According to HSE06 hybrid DFT, MgCuPdAu (Pmmm) (remark: without LO-TO splitting) has a highest zone-center phonon of 266 cm-1.

According to SOGGA, AgHg2InS4 (I-42m, no. 121) (remark: without LO-TO splitting) has a highest zone-center phonon of 301 cm-1.

At the r2SCAN meta-GGA level, Cd5HgS4Te2 (P1) (remark: without LO-TO splitting) shows a highest zone-center phonon of 278 cm-1.

At the vdW-DF2 level, AsBaO3 (Fm-3m, no. 225) (remark: without LO-TO splitting) shows a highest zone-center phonon of 465 cm-1.

According to DFT-LDA, CaMg2H6 (P4/mmm) (+2.4% biaxial strain in the (110) plane, other dimensions held) (remark: without LO-TO splitting) has a highest zone-center phonon of 1618 cm-1.

At the PET-OMat-S (machine-learned potential) level, YFeAl2 (Cmcm) (remark: without LO-TO splitting) shows a highest zone-center phonon of 327 cm-1.

At the r2SCAN+rVV10 level, FMgO2Sb (P21/m, no. 11) (+2% uniaxial strain along [001], other dimensions held) (remark: without LO-TO splitting) shows a highest zone-center phonon of 677 cm-1.

At the MACE-MPA-0 (machine-learned potential) level, CuSi2 (Fm-3m, no. 225) (remark: without LO-TO splitting) shows a highest zone-center phonon of 191 cm-1.

At the PET-OMat-S (machine-learned potential) level, BiNbO6Pb2 (P4/mmm, no. 123) (remark: without LO-TO splitting) shows a highest zone-center phonon of 675 cm-1.

At the GGA-PBEsol level, AlN6Sc5 (P2/m, no. 10) (remark: without LO-TO splitting) shows a highest zone-center phonon of 680 cm-1.

According to GGA-PBEsol, Pb3Si3Sn2 (Cmm2, no. 35) (+1% biaxial strain in the (001) plane) (remark: without LO-TO splitting) has a highest zone-center phonon of 363 cm-1.

At the GGA-PBEsol level, AgGaPdPt (I4/mmm, no. 139) (remark: without LO-TO splitting) shows a highest zone-center phonon of 229 cm-1.

According to rVV10, Hf2Se6Sn (P-3m1, no. 164) (+0.5% biaxial strain in the (0001) plane) (remark: without LO-TO splitting) has a highest zone-center phonon of 242 cm-1.

According to r2SCAN meta-GGA, AsNOTh2 (P3m1, no. 156) (+1.5% biaxial strain in the (0001) plane, other dimensions held) (remark: without LO-TO splitting) has a highest zone-center phonon of 486 cm-1.

At the GFN1-xTB (tight binding) level, B5P4Sb (Imm2) (remark: without LO-TO splitting) shows a highest zone-center phonon of 771 cm-1.

At the r2SCAN meta-GGA level, GaLa2Ni2 (Immm, no. 71) (remark: without LO-TO splitting) shows a highest zone-center phonon of 181 cm-1.